Calculated properties

Formula & Space group & Method & Result \\
\hline
RhPd2As6 & P21/c & DFT-r2SCAN & E_form -0.41 eV atom⁻¹ \\
Ni5Al4As2 & P-3m1 & DFT-r2SCAN & E_form -0.49 eV atom⁻¹ \\
SrIr₂As₂ & I4/mmm & DFT-r2SCAN & magnetization M 0.00 μ_B/atom \\
Th2Co14B & P42/mnm & DFT-r2SCAN & magnetization M 1.18 μ_B/atom \\
LiCaLuMg₃N₄ & P1 & DFT-r2SCAN & E_form -1.08 eV atom⁻¹ \\
Cs₅H₄ & P-3m1 & r2SCAN+rVV10 & E_form -0.22 eV atom⁻¹ \\
RbTi₅O₈ & Pm & DFT-r2SCAN & E_form -3.00 eV atom⁻¹ \\
Mg₃MnO₄ & Pm-3m & r2SCAN+U & elastic shear modulus 110 GPa; Young's modulus 268 GPa \\